DFT results

| compound | space group | system | theory | remark | result |
|---|---|---|---|---|---|
| substitutional Be on the Ru site in amorphous Ru50Zr50 | - | site-averaged | DFT (r2SCAN) | a learned potential made the glass | magnetic moment of Be 0 μB; distance from Be to its nearest atom 2.45 Å |
| Ta2AlC | P63/mmc | Be interstitial defect | DFT (r2SCAN) | - | magnetic moment of Be 0 μB; relaxation volume 4.1 Å³; shortest Be-Al distance 2.19 Å; shortest Be-Ta distance 2.76 Å |
| NbN | P-6m2 | Be diffusion via vacancies, substituting for Nb, as a complex with a vacant Nb site | DFT (r2SCAN) | - | magnetic moment of Be (at the transition state) 0 μB; relaxation volume (at the transition state) -3.9 Å³; shortest Be-N distance (at the transition state) 1.69 Å |